{"compound": "TiN on a 1.2 nm/0.5 nm HfO2/SiO2 gate dielectric (3 C in the O plane)", "method": "drift-diffusion with the PBEsol barrier (HSE06 oxide band edges)", "threshold voltage [V]": 0.394, "channel charge density [10¹²/cm²]": 6.27}
{"compound": "TiC on 2.5 nm HfO2 and 0.7 nm SiO2, oxygen plane with 3 N, contact plane with 2 Al and 2 Ga", "method": "VASP (PBE)", "threshold voltage [V]": 0.607, "log₁₀ of the leakage current density through the gate stack [A/cm²]": -9.07, "WF_eff [eV]": 4.82}
{"compound": "2.8 nm HfO2 film on 0.4 nm SiO2 with a top electrode of WC, 1 N in the oxygen atomic layer and 2 Pt in the contact layer", "method": "drift-diffusion with the PBEsol/HSE06 barrier", "threshold voltage [V]": 0.510, "channel charge density [10¹²/cm²]": 2.91}
{"compound": "HfN on 2.5 nm HfO2 and 0.5 nm SiO2, oxygen plane with 3 C, contact plane with 2 Ta and 2 W, second plane with 1 C", "method": "drift-diffusion with the PBEsol/HSE06 barrier", "threshold voltage [V]": 0.404, "channel charge density [10¹²/cm²]": 4.54}